Calculated properties

La2O2Se (space group P-3m1) (+1.5% uniaxial strain along [0001]) was studied in PET-MAD-S 1.6 (machine-learned potential), where its energy relative to the unstrained cell equals 1.397 meV/atom and its uniaxial stress, positive in tension equals 1.389 GPa.